First-principles data

InGaZnO₄ (amorphous, low density, 5.24 g/cm³), O atom (bonded to 1 In and 2 Ga; 3.67 Å from the defect) at an O vacancy (charge 0; the missing O was bonded to 2 Ga and 1 Zn; nearest metals Zn at 1.4 Å, Ga at 1.7 Å, Ga at 2.8 Å, Ga at 3.6 Å and In at 3.7 Å) | r2SCAN (remark: not checked against measurements; a learned potential made the glass; with the core hole its sign may differ) | initial-state O 1s binding-energy shift (relative to its element's mean in the defect-free film): 0.16 eV | initial-state O 1s binding-energy shift (relative to the same atom without the defect): -0.01 eV